Simulation summary

Within transition-state theory on PBEsol, the Zr monomer at an A step (square microfacet) on Pt(111) (remark: the same calculation in r2SCAN+rVV10 missed its lab check on barriers; the adatom is metastable, as it's lower once it enters or rearranges the surface; the prefactor is assumed, and may be tenfold off; only a scale, as the barrier is under 3 kT) is found to have a step-edge exchange rate per path for adatom descent at 250 °C of 2.1e+11 s⁻¹ and a step-edge exchange rate per path for adatom descent at 400 °C of 3.7e+11 s⁻¹.
Within rev-vdW-DF2, O migration (inward) at tetragonal MoSi2(112) (Si termination) (9.7 O/nm² (8/cell), weakest-bound adatom, surface → subsurface (≤ 2.15 Å deep), most stable site of each, rest on the surface) (remark: not checked against measurements; the layer reconstructs the surface, and other reconstructions may be lower; metastable, as a structure with another adatom moved lies lower) is found to have an effective barrier for the overall process, ZPE not included of 1.38 eV, a zero-point energy correction to the barrier of -0.03 eV and a rate prefactor ν at 300 °C of 7.2e+12 s⁻¹.
the second transition state in the aqueous cleavage of the Ge-F bond of Ge(OH)3-F by HF2⁻ (3 further explicit waters, etchant at 1 mol/L, associative path; at this point: Ge-F breaks and H transfer) was studied in ωB97M-V/SMD//B3LYP-D4, where its bond order (Wiberg) of the Ge–F linkage to the departing fragment equals 0.13, its partial charge on the central Ge from IAO population analysis equals 1.80 e and its IAO partial charge of the leaving fluorine atom equals -0.60 e.
Within ωB97X-D3(BJ), the transition state for the gas-phase ligand-exchange reaction CuCl + GeH4 → CuH + GeH3Cl (via the spin-singlet route) is found to have an interatomic distance R(Cu-Cl) of the cleaving bond of 2.12 angstrom, a MBO(Cu–Cl) for the breaking bond of 0.78, an interatomic distance R(Ge-H) of the cleaving bond of 2.81 angstrom, a MBO(Ge–H) for the breaking bond of 0.09, a forming Cu–H bond length of 1.49 angstrom and a Mayer bond order (MBO) of the Cu–H bond being formed of 0.85.
Within LDA, Be-doped polar orthorhombic HfO2 (Pca2₁) with Be on 3.12% of cation sites and charge-compensating vacancies on 1.56% of O sites ((111) film, +2% biaxial strain, one Hf31BeO63 SQS, lowest-barrier unconstrained switching path found, 32 f.u.) (remark: not checked against measurements) is found to have a ferroelectric switching energy barrier of 34.4 meV per formula unit.
Se replacing Ge at a full screw dislocation in Ge (space group Fd-3m, #227) (Burgers vector 1/2⟨110⟩, line along ⟨110⟩, core structure: glide set, reconstructed with a double period, one defect per 16.1 Å of line) was studied in r²SCAN (remark: this method missed its lab check in Si; the clean core has a lower form, which was corrected for; the clean dislocation would itself be charged), where its dislocation binding energy (positive = attractive), EF at 48% of the gap above the VBM, charge 0 at the core and +1 in the bulk equals 1.32 eV.
Within rev-vdW-DF2 with HSE06 band edges, silicon incorporated on the tellurium sublattice (SiTe) in rhombohedral Bi2Te3 (space group R-3m, #166) (Wyckoff site 6c, coordinated by 3 Bi and 2 Te at an average distance of 3.36 Å, chemical potentials set to those of the pure elements) (remark: not checked against measurements) is found to have a defect formation energy at mid-gap of 2.14 eV and a most stable charge state with the Fermi level at midgap of -2 e.
An O vacancy holding one H (charge 0; as H on metal; the missing O was bonded to 2 In and 2 Ga; nearest metals Ga at 2.0 Å, In at 2.1 Å, Ga at 2.2 Å, In at 2.2 Å and Zn at 3.4 Å) in In-Ga-Zn oxide (amorphous, 2:3:1 metal atomic ratio) was studied in HSE06 (remark: not checked against measurements; a learned potential made the glass; it may ionize in a larger cell), where its energy of charge state q minus the mean energy of states q−1 and q+1 (q is never stable when positive) equals 0.29 eV.
Within rev-vdW-DF2//r²SCAN+rVV10, the reaction Y* + F* + HBr(g) → YBr* + HF(g) at a top Y atom (originally bonded to 8 F) on YF3 surface with (010) orientation (surface area of 1.66 nm² per cell) (remark: not checked against measurements) is found to have a ΔE_rxn for the ligand-uptake step of 0.15 eV.
Within PBEsol on HSE06 geometries, silicon incorporated on the zirconium sublattice neighboring carbon incorporated on the oxygen sublattice (SiZr–CO) in monoclinic O2Zr (space group P21/c, #14) (charge +3, spin 1/2, on the O site with 3 Zr at a mean 2.09 Å, about C1 symmetry, nucleus: Zr with 6 O at 2.02 to 2.26 Å and 1 C at 2.73 Å, 2.73 Å from the atom with the most spin) is found to have a quadrupole interaction constant eQV_zz/h for zirconium-91 of 51.8 MHz and a Voronoi spin population of the atom of 0.097 electrons.
Within HSE06 on r²SCAN+rVV10 geometries, AlN in the flat-layer P6_3/mmc-type hexagonal structure (planarity imposed), with Mg on 8.33% and Hf on 8.33% of cation sites (in-plane lattice fixed to that of wurtzite (0001) at +1% biaxial strain, one Al40Mg4Hf4N48 special quasirandom structure) (remark: not checked against measurements) is found to have a ΔE vs. wurtzite film of 254.8 meV per formula unit.
Within r²SCAN molecular dynamics, the recoil ejection of Zn from the surface of (10-10) facet of wurtzite-structure ZnO, bare before replacement of O by 2 Cl at 1.5 nm⁻² (kick along the outward normal to the Zn atom, which has 2 Zn-O and 2 Zn-Cl bonds to the surface and lies 2.85 Å below the highest atom, 1.34 nm² cell at 0 K, one trajectory after a recoil of 13.85 eV, the departing fragment being the kicked atoms with any ligands that hung on them, less any that have broken away) is found to have a surface-ward force on the departing fragment at 67.82 fs of 2.03 eV/Å, a surface-ward force on the departing fragment at 81.35 fs of 1.79 eV/Å, a surface-ward force on the departing fragment at 93.7 fs of 1.67 eV/Å, a surface-ward force on the departing fragment at 110.21 fs of 1.70 eV/Å, a surface-ward force on the departing fragment at 128.18 fs of 1.45 eV/Å and a surface-ward force on the departing fragment at 147.98 fs of 0.55 eV/Å.
A surface In atom (bonded to 5 O, and to 2 O of the adsorbate; 1.5 Å below the adsorbate-free surface's top heavy atom) beside reacted hexafluoroacetylacetone (enol) (split into C5HF6O2 (on In) and H (on O)) on fluorinated bixbyite In2O3(111), with 3.4 bridging F per nm² (coverage 0.56 per nm²) was studied in HSE06 ΔSCF on r²SCAN+rVV10 geometries (remark: its lab check passed, but had no case like this; its calibration, in a metal, may not carry over; other products may be lower), where its In 3d5/2 core-level binding energy (CLBE, from the surface's pre-adsorption vacuum level, aligned to one measured peak) equals 450.62 eV.
HfNCl3* dissociation to HfCl3* and N* on HfN(100) with mixed Hf/N termination was studied in harmonic transition-state theory on RPBE//rev-vdW-DF2 (remark: the saddle has no imaginary mode on a rigid slab; the barrier may be too low, as DFT didn't follow the whole path), where its decadic logarithm of the forward rate coefficient in s⁻¹ at 200 °C equals -28.3, its decadic logarithm of the forward rate coefficient in s⁻¹ at 300 °C equals -21.1, its decadic logarithm of the forward rate coefficient in s⁻¹ at 400 °C equals -16.1 and its log10(k_rev/s⁻¹) at 300 °C, per site at unit coverages equals 3.2.
Within r²SCAN, carbon incorporated on the boron sublattice (CB) in h-BN (N↑ − N↓ equivalent to 1 μB at q = 0 and 0 μB at q = -1) (remark: this method missed its lab check) is found to have a (0/-1) thermodynamic transition level above the valence band edge of 4.78 eV and a (0/-1) thermodynamic transition level below the conduction band edge of 0.01 eV.
F⁻ attack on an InF2(H2O)-OIn(OH)2(H2O) cluster representing In2O3 with In–O bond rupture in aqueous medium (extra explicit waters: 3, etchant: 1 M, path: new group binds to the metal first) was studied in r²SCAN-D4/SMD//B3LYP-D4 (remark: this method missed its lab check; includes the metal's uptake of water; the metal may hold too few waters; forms with a further bridge, which can be much lower, were left out), where its G_rel of the reactant complex (RC) at 25 °C, with the infinitely separated reactants set to zero equals -79.1 kJ/mol and its free energy of the product complex with respect to the isolated reactants at 25 °C equals -58.0 kJ/mol.
Within LAK ΔSCF on r²SCAN geometries, a Ga atom (neighbours O at 1.87, 1.88, 1.91, 1.92 and 2.03 Å; nearest metal Ga at 2.81 Å) in amorphous GaZnO_x (Ga/Zn = 5/1) (non-defective cell, melt-quench realization 4) (remark: not checked against measurements; a learned potential made the glass) is found to have a Ga 2p core-level shift (CLS) from the mean Ga binding energy in the pristine film of -0.26 eV.
Within r²SCAN, an O atom (bonded to 4 Zn; 2.56 Å from the defect) at interstitial H (charge -1; as H on metal; nearest metals Zn at 1.6 Å, In at 2.2 Å, Zn at 2.4 Å, Zn at 3.1 Å and In at 3.3 Å) in amorphous In-Zn oxide (In:Zn = 1:2) (remark: such values missed their lab check; a learned potential made the glass; usually not the lowest form at this charge) is found to have an oxygen-17 quadrupolar coupling C_Q of -2.00 MHz and an EFG asymmetry parameter η of 0.73.
A Ga atom (bonded to 6 O; 3.92 Å from the defect) at interstitial H (charge -1; as a hydroxyl; nearest metals Ga at 2.4 Å, Ga at 2.5 Å, Ga at 2.6 Å, Ga at 2.6 Å and Ga at 2.9 Å) in am-Ga2O3 was studied in LAK on r²SCAN geometries (remark: such values missed their lab check; a learned potential made the glass; metals trap two of the electrons; includes a lasting rearrangement of the glass), where its C_Q (e²qQ/h) of ⁷¹Ga equals -25.6 MHz.
Within RPBE//rev-vdW-DF2, the reaction Ti(CH3)2(Cp)* → Ti(CH3)2* + (Cp)* on Si-terminated TiSi(210) (axes b < c < a) (remark: this method puts whole depositions too far uphill) is found to have a ΔEr (each adsorbed species calculated separately) of 0.33 eV.
Scandium incorporated on the hafnium sublattice neighboring lanthanum incorporated on the zirconium sublattice (ScHf–LaZr) in ordered Hf0.5Zr0.5O2 (space group Pc, #7) (polar orthorhombic phase, Hf and Zr in alternate (001) planes, charge -1, spin 1/2, about C1 symmetry, nucleus: O with 2 Zr at 2.04 to 2.17 Å and 1 Hf at 2.14 Å, 4.64 Å from the atom with the most spin) was studied in PBEsol on HSE06 geometries (remark: this charge is never the stable one), where its isotropic hyperfine interaction with the oxygen-17 nucleus equals -1.67 MHz, its A_dip(¹⁷O) (A∥ = A_iso + 2A_dip) equals -4.79 MHz, its oxygen-17 quadrupole coupling constant (QCC) equals 0.88 MHz and its Voronoi spin population of the atom equals 0.030 electrons.
Vacancy-assisted palladium migration in CNb (space group Fm-3m, #225) (substitutional on the Nb site, paired with V_Nb) was studied in r²SCAN, where its Bader atomic charge of palladium in the transition-state configuration equals -0.17 e, its transition-state palladium magnetic moment equals 0 μ_B, its defect relaxation volume in the saddle-point configuration equals 5.8 Å^3, its closest Pd-C contact in the saddle-point configuration equals 2.12 angstrom and its closest Pd-Nb contact in the saddle-point configuration equals 2.69 angstrom.
the aqueous oxidation of the Si-Si bond of Si(AsH2)(SiH3)(OH)-SiH3 (a cluster model of silicon with arsenic) by H2O2 (3 further explicit waters, etchant at 1 mol/L, multistep oxidation) was studied in ωB97M-V/SMD//B3LYP-D4 (remark: this method missed its lab check; the change with temperature is unreliable), where its ΔG‡(80 °C, largest rise from reactants or any earlier minimum) equals 103.6 kJ/mol and its log10 of the reaction rate per bond in 1/s from the Eyring equation at 80 °C with 1 M etchant equals -2.4.
Within r²SCAN with half a core hole, an O atom (neighbours In at 2.01 Å (which has 4 O), In at 2.14 Å (5 O), In at 2.24 Å (6 O); 2.52 Å from the defect) at an O vacancy (charge 0; the missing O was bonded to 2 In and 1 Ga; nearest metals In at 1.6 Å, Ga at 1.7 Å, In at 2.2 Å, In at 3.1 Å and Zn at 3.5 Å) in In-Ga-Zn oxide (amorphous, 3:1:1 metal atomic ratio) (broadened by 1 eV, energy scale aligned to the experimental peak of ZnO) (remark: such values missed their lab check; a learned potential made the glass) is found to have a X-ray absorption onset E_onset at the O K edge (0.25 Mb criterion) of 530.76 eV, a centre of gravity of the oxygen K-edge X-ray absorption spectrum over 528–548 eV of 538.14 eV, an O K-edge NEXAFS peak position (1st of 4) of 533.9 eV, an energy of the 2nd of 4 peaks in the O K-edge XANES of 537.4 eV, a photon energy at the 3rd of 4 O K-edge absorption maxima of 539.4 eV and an O K-edge XAS peak position (4th of 4 peaks) of 546.4 eV.
Within r²SCAN+rVV10, the reaction Ga(CH3)2* → GaCH3* + CH3(g) (desorption of a radical) at a surface Sb atom on otherwise clean GaSb(110) surface (A = 1.58 nm² per surface cell) is found to have a C–Ga bond length before bond breaking of 1.96 angstrom.
The recoil ejection of Cl from the surface of (111) surface of aluminum, initially bare, with 14.5 chlorine atoms added per square nanometer (Cl recoil perpendicular to and away from the surface, outermost site, 1 Cl–Al surface bond, cell area 0.83 nm², 0 K) was studied in RPBE on r²SCAN geometries (remark: the same calculation in r2SCAN missed its lab check on differences between elements' cohesive energies), where its neutral Cl removal energy at frozen geometry equals 4.63 eV.
Chlorine incorporated on the carbon sublattice neighboring arsenic incorporated on the silicon sublattice (ClC–AsSi) in 4H-CSi (polytype: 4H, charge: -1, symmetry: C1 (almost Cs)) was studied in PBEsol at r²SCAN's lattice, where its shortest Cl–Si bond length at the defect equals 2.160 angstrom.
Within optB88-vdW//rev-vdW-DF2, the reaction Ir(EtCp)(chd)* → Ir(chd)* + (EtCp)* on Ir(111) precovered with 5.6 NH per nm² (1.61 nm² cell, chd: 1,3-cyclohexadiene) (remark: the same calculation in rev-vdW-DF2 missed its lab check on clean surfaces' barriers; counts from the reactant's rearranged layer; the top may be too high, as its layer is in a higher form than the reactant's; the search may have missed a lower arrangement of the layer; the path may rise further; only an estimate, as no saddle converged) is found to have a saddle-point energy with respect to the gaseous reactant of 0.42 eV.
C on Al's site in alpha-Al2O3 (space group R-3c) (net spin 0 μB at charge +1 and 1 μB at charge 0) was studied in HISS (remark: such barriers missed their lab check, and real ones can be far lower), where its classical e⁻ capture barrier (CCD curve crossing, q_initial = +1) equals 1.28 eV, its Marcus barrier for electron capture in charge state +1 equals 0.46 eV, its Eb,p (classical, CC diagram, q = 0 before capture) equals 1.33 eV and its Marcus barrier for valence-band hole capture by the 0 charge state equals 1.22 eV.
Within DD-PBE0 on HSE06 geometries, magnesium incorporated on the gallium sublattice neighboring iron incorporated on the gallium sublattice (MgGa–FeGa) in GaN (charge -1, spin 5/2, about Cs symmetry, nucleus: Ga with 4 N at 1.91 to 1.96 Å, 3.16 Å from the atom with the most spin, mean of 2 alike) is found to have a nuclear quadrupole coupling constant (NQCC) of gallium-69 of -9.48 MHz and a Voronoi spin population of the atom of 0.014 electrons.
The recoil ejection of O from the surface of uncovered Cu2O(111) substrate (single recoil event of 7.456 eV, O knocked outward at 0° to the surface normal, starting 1.14 Å below the highest atom, 4 O-Cu bonds to the substrate, 1.24 nm² supercell at 0 K) was studied in r²SCAN molecular dynamics, where its local magnetic moment in the atomic spheres of the O at 65.62 fs equals 1.40 μ_B and its local magnetic moment in the atomic spheres of the O at 86.62 fs equals 1.41 μ_B.
the gas-phase protolysis TaH3Cp2 + CH3C(O)OH → TaH2(CH3C(O)O)Cp2 + H2 was studied in r²SCAN-D4//ωB97X-D3(BJ) (remark: the same calculation in ωB97M-V missed its lab check on activation energies; part of the path wasn't followed, so the barrier may be higher), where its activation enthalpy at 298 K relative to the separated reactants on the singlet surface equals 56.1 kJ/mol.